Calculated properties

Sn2Cd2Sb3N (C2), (1 0 0) slab; r²SCAN; work function Φ: 4.80 eV
NiGe(001) on top of CaWO4(001); r2SCAN+rVV10 with HSE06 band edges (remark: this method failed a lab check: a barrier's change between two metals on one substrate); Ec − EF at the interface: 0.782 eV; EF − Ev at the interface: 4.80 eV
monolayer ZrSe3 on Rh(100); r2SCAN+rVV10 with HSE06 band edges (remark: the sheet didn't stay whole; this method failed a lab check: a barrier's change between two contacts, against spectra); Ec − EF at the interface: 0.256 eV; EF − Ev at the interface: 0.968 eV
ZnIn2Se4(100)/BaSnO3(100); r2SCAN+rVV10; work per unit area to separate the interface into two free surfaces: 0.304 J m⁻²; shortest interatomic distance across the interface: 2.84 Å; interface dipole (ID): -0.610 eV
Ba3Sn2O7 (I4/mmm); r²SCAN; total magnetic moment per atom: 0.00 μB per atom
ZnGeP2(100)/cubic ZnS(100), coincidence cell 2; r2SCAN+rVV10; work per unit area to separate the interface into two free surfaces: 1.84 J m⁻²; shortest interatomic distance across the interface: 2.28 Å; interface dipole (ID): 0.169 eV
Rb2S3(010)/AlGa3N4(010) [wurtzite (11-20)]; r2SCAN+rVV10; work per unit area to separate the interface into two free surfaces: 0.969 J m⁻²; shortest interatomic distance across the interface: 1.72 Å; interface dipole (ID): -0.206 eV
monolayer HfS2 on TiC(100); r2SCAN+rVV10; ideal work of separation (unrelaxed): 0.548 J m⁻²; interfacial separation d_int: 2.85 Å; contact work function: 4.66 eV; VL shift on addition of the two-dimensional layer: 0.432 eV